First-principles data

1. rutile (titania), defect pair of a H interstitial and a H interstitial (H$_{\mathrm{i}}$–H$_{\mathrm{i}}$), charge +1, spin 1/2, about C1 symmetry, nucleus: Ti with 6 O at 1.99 to 2.04 Å, with the most spin: r2SCAN on HSE06 geometries (remark: not checked against measurements; this charge is never the stable one) quadrupole coupling constant eQV_zz/h for titanium-47 14.7 MHz